compound; symmetry; case; method; result
InSiAs; Imm2, #44; interstitial fluorine (Fᵢ); the study of a defect (r²SCAN+rVV10, against HSE06's band edges); "defect formation energy (DFE) with EF at the center of the band gap, under defect-favoring growth conditions 1.28 eV; interstitial E_f at EF = Eg/2 (elemental chemical potential) -2.97 eV"
Nb₄Ga₂C; F4̄3m, #216; -; r²SCAN; "shear modulus G 115 GPa; Young modulus 291 GPa"
Sr₂CaPd₃O₆(0 1 0) slab; Fmmm, #69; -; r²SCAN; surface energy γ 1.09 J/m2
Ho₃AlC₃(1 0 2) slab; Pmma, #51; -; r²SCAN+rVV10; surface energy γ 1.83 J/m2
CaNbN₂; R3̄m, #166; -; GGA-PBEsol; net magnetization 0.00 μB/atom
Ba₃Ag₂S₄; C2/c, #15; -; r²SCAN; "shear modulus G 21 GPa; Young modulus 54 GPa"
NbO(AsO₄); P4/n, #85; -; derived from HSE06, and from the study of self-trapping (r²SCAN+rVV10, with the carrier's self-interaction removed), with any spin-orbit correction; theoretical separation of the self-trapped hole level from the CBM (any SOC correction included in the gap) 2.97 eV
Li₂Cr₂O₇; C2/c, #15; -; r²SCAN; net magnetization 0.00 μB/atom
purpurite (MnPO₄); -; -; r²SCAN+U; "maximum magnetic moment on an individual atom 3.31 Bohr magnetons; magnetization 0.70 T; energy advantage of parallel spin alignment over the best alternative arrangement 4 meV per magnetic atom"
AlCl₃(1 1 1̄) slab; C2/m, #12; -; r²SCAN+rVV10; surface energy γ 0.25 J/m2
Ti2Ni-type Mg₂Pd; -; -; r²SCAN; formation energy per atom -0.53 eV atom⁻¹
B19 TiPd(1 0 0) slab; Pmma, #51; -; r²SCAN; work function 4.15 eV